When intact adsorbed Ru(EtCp)2 on Ru(0001), with a quarter layer of O in hcp hollows (2×2) (coverage 0.99 per nm²) is calculated with r2SCAN on r2SCAN+rVV10 geometries, the surface work function in the presence of the adsorbate is 3.96 eV.